Computed values

With r2SCAN meta-GGA, we obtain for orthorhombic MnGeSb₂O₈ (Cmmm, orthorhombic) (remark: not the ground state) an E_f of -1.7 eV per atom.
Calculations on trigonal Ce₂AgAuGe₂ (P3m1, trigonal) with MACE-MPA-0 (machine-learned potential) yield an E_f of -0.6 eV per atom.
Calculations on orthorhombic FeCo₄Pt₆Cu (Pmm2, orthorhombic) with DFT (PBEsol) yield an E_f of -0.1 eV per atom.
With HSE06 hybrid DFT, we obtain for Mg7Bi2 (P-31m) (remark: doubtful: it includes the strain energy of another functional's geometry) an E_f of 0.0 eV per atom.